r2SCAN on HSE06 geometries predicts that Li on Ga's site next to interstitial Li in wurtzite GaN in P63mc (charge +1, spin 1, about Cs symmetry, nucleus: Ga with 4 N at 1.92 to 1.94 Å, 1.94 Å from the atom with the most spin, mean of 2 alike) has a quadrupole coupling eQVzz/h of ⁶⁹Ga of 12.0 MHz and a net spin on the atom (in its Voronoi cell) of -0.007 electrons.